Calculated properties

With LAK ΔSCF on r2SCAN geometries, we obtain for a Ga atom (with a share of the trapped electrons; neighbours O at 1.85, 1.88 and 1.90 Å; nearest metal In at 2.64 Å; 1.59 Å from the defect) at an O vacancy (charge 0; the missing O was bonded to 1 In, 1 Ga and 1 Zn; nearest metals In at 1.4 Å, Ga at 1.6 Å, Zn at 2.3 Å, Zn at 2.8 Å and Zn at 3.0 Å) in non-crystalline InGaZnO4 (remark: not checked against measurements; a learned potential made the glass) a Ga 2p core-level binding energy shift relative to the Ga average in the defect-free film of -0.37 eV.

With HSE06 ΔSCF on r2SCAN geometries, we obtain for a Ga atom (neighbours O at 1.81, 1.84, 1.85 and 1.91 Å; nearest metal Ga at 3.12 Å; 2.4 Å from the defect) at interstitial H (charge +1; as a hydroxyl; nearest metals Ga at 2.3 Å, Ga at 2.4 Å, Ga at 2.4 Å, Ga at 2.8 Å and Ga at 3.0 Å) in non-crystalline Ga2O3 (remark: not checked against measurements; a learned potential made the glass; without the cell's charged background, about 0.2 eV higher per unit of positive charge) a Ga 2p core-level binding energy shift relative to the Ga average in the defect-free film of 0.57 eV.